Computed values

When rubidium tungstate (Rb₂WO₄) (Fd-3m) is calculated with PET-OMat-S (machine-learned potential), the Hill-averaged shear modulus G_H is 17.56 GPa, the isotropic Young's modulus in the Voigt–Reuss–Hill (VRH) scheme is 44.70 GPa, the elastic stiffness coefficient c11 is 64.11 GPa, the elastic stiffness coefficient c12 is 17.15 GPa and the elastic stiffness coefficient c44 is 14.44 GPa.

Experimentally, AuIn (phase not stated) has a band gap of 0 eV (a metal, no gap). We ran PBE+D3(BJ) on AuIn (Pm-3m) and found that its calculated bandgap energy is 0.00 eV.

When MnCoNi (P3m1) is calculated with DFT (r2SCAN), the D(E) averaged from about 0.2 eV below to about 0.2 eV above E_F is 1.073 states/eV per atom, the mean Fermi velocity ⟨v_F⟩ is 2.302 10⁵ m/s, the spin polarization P close to the Fermi level is -50.03 % and the max. atomic spin moment m_s is 2.893 μB.

When ordered ScVGe₀.₅Si₀.₅ (P4mm) is calculated with DFT (PBEsol), the total magnetic moment per atom is 0.10 μ_B/atom.